DFT results

With GGA-PBEsol, we obtain for Ge8SiC in Imm2 (-2.4% (001) biaxial strain) a lowest optical phonon at the zone centre (negative if imaginary) of 55.58 cm⁻¹.
With N12, we obtain for half-Heusler HfCoBi in F-43m a computed smallest direct gap of 1.387 eV.
With GW (G0W0 from HSE06), we obtain for YAgOS in R-3m a computed band gap of 2.34 eV.
Calculations on Lu2TaNbO8 in I-4 with GGA-PBEsol yield a mean electron mass of 2.92 m_e.
With M05-2X, we obtain for Ba2ScBiO6 in R-3 (-2% (0001) biaxial strain) (remark: doubtful: the cell's symmetry or starting geometry may have kept it from a lower structure) a computed band gap of 7.17 eV.
With PET-MAD-S 1.6+D3(BJ) (machine-learned potential), we obtain for HfPtSi in F-43m a shear modulus (Hill average) of 69.15 GPa, a Young's modulus (Hill average) of 183.6 GPa, an elastic constant C11 of 250.8 GPa, an elastic constant C12 of 140.8 GPa, an elastic constant C44 of 80.60 GPa and a Poisson's ratio (Hill average) of 0.328.
With r2SCAN meta-GGA, we obtain for Co4Ga3Ge in P4/mmm (-0.5% [110] uniaxial strain) a lattice constant a of 2.853 Å, a lattice constant c of 11.49 Å, a density of 9.188 g/cm³, a mean distance to the nearest neighbour of 2.453 Å, a shortest distance from Ga to its first shell of neighbours of 2.458 Å and a longest distance from Ga to its first shell of neighbours of 2.528 Å.
Calculations on NiAg2Zn3 in P4/mmm with HSE06 hybrid DFT yield a density of states within about 0.2 eV of the Fermi level of 0.305 states/eV per atom.